Computed values

gaseous Pd(NH2)(acac), name: (acetylacetonato)(amido)palladium; ωB97X-D3(BJ); Hirshfeld charge on the Pd atom: 0.62 e; Hirshfeld charge on the amido ligand: -0.26 e; Hirshfeld charge on the acetylacetonato ligand: -0.37 e
gaseous Pd(OH)(hfac), name: (hexafluoroacetylacetonato)(hydroxo)palladium; ωB97X-D3(BJ); Hirshfeld charge on the Pd atom: 0.72 e; Hirshfeld charge on the hydroxo ligand: -0.32 e; Hirshfeld charge on the hexafluoroacetylacetonato ligand: -0.40 e